Simulation summary

Q: What does HSE12s give for triclinic MgZnCdGe3As6 (space group P1)?
A: The alloy formation enthalpy from the C2 parent compounds MgZn2Ge3As6 and MgCd2Ge3As6 is 3.707 meV/atom.